DFT results

Crystal, Space group, System, Functional, Work function [eV]
hexagonal Hf4GePN2, P-6m2, "(11-20)-oriented surface, slab thickness = 6.6 Å", GGA-PBEsol, 3.76
hexagonal Mg2RhSi, P63/mmc, "(10-10)-oriented surface, slab thickness = 7.2 Å", HISS, 3.73